First-principles data

Task: estimate the r2SCAN+rVV10 result for an unsupported 8-cation-layer HfO<sub>2</sub> (110) slab cleaved from the monoclinic P21/c phase (38 Å² surface cell, 3 HF added to each of the top and bottom faces) (remark: not checked against measurements).
Answer: change from the bulk in the spacing between cation layers 1 and 2 (counted from the surface, mean of both faces) 4.2 %, change from the bulk in the spacing between cation layers 2 and 3 (counted from the surface, mean of both faces) -2.2 %, change from the bulk in the spacing between cation layers 3 and 4 (counted from the surface, mean of both faces) 2.4 % and change from the bulk in the spacing between cation layers 4 and 5 (counted from the surface, mean of both faces) -1.1 %

Task: estimate the r2SCAN+rVV10 result for an isolated slab with 12 metal-atom layers built from bulk ferroelectric Pca21 ZrO<sub>2</sub> in the (100) orientation (polar axis along c, clean surfaces) (remark: this method missed its lab check).
Answer: change from the bulk in the spacing between cation layers 1 and 2 (counted from the surface, mean of both faces) 1.2 %, change from the bulk in the spacing between cation layers 2 and 3 (counted from the surface, mean of both faces) 0.7 %, change from the bulk in the spacing between cation layers 3 and 4 (counted from the surface, mean of both faces) 0.3 %, change from the bulk in the spacing between cation layers 4 and 5 (counted from the surface, mean of both faces) 0.1 %, change from the bulk in the spacing between cation layers 5 and 6 (counted from the surface, mean of both faces) 0.0 % and change from the bulk in the spacing between cation layers 6 and 7 (counted from the surface, mean of both faces) 0.0 %

Q: What does r2SCAN+rVV10 give for an isolated slab with 5 metal-atom layers built from bulk ferroelectric Pca21 Hf<sub>0.5</sub>Zr<sub>0.5</sub>O<sub>2</sub> in the (110) orientation (polar c axis, layer-by-layer Hf/Zr ordering, no adsorbates) (remark: this method missed its lab check)?
A: The change from the bulk in the spacing between cation layers 1 and 2 (counted from the face with the higher vacuum level) is -8.1 %, the change from the bulk in the spacing between cation layers 2 and 3 (counted from the face with the higher vacuum level) is 0.8 %, the change from the bulk in the spacing between cation layers 3 and 4 (counted from the face with the higher vacuum level) is 5.9 % and the change from the bulk in the spacing between cation layers 4 and 5 (counted from the face with the higher vacuum level) is -16.1 %.